Formula	Case	Functional	Remark	Atoms-in-molecules (AIM) charge on O in the ground state [e]	Final-state partial charge on O from Bader analysis, including the charge of the core hole [e]	Bader electron gain ΔN of the adsorbate in response to core ionization (overestimates the transferred charge)
fluorine-terminated m-HfO₂(001) with a bridging F density of 7.6 nm⁻²	O atom (bonded to H and C, and to Hf of the surface; donating an H bond to O) of intact adsorbed iPrOH, adsorbed at an areal density of 0.95/nm²	r²SCAN on r²SCAN+rVV10 geometries	one of several forms of this termination; the surface is metastable, as it has a lower form	-1.25	-0.95	0.17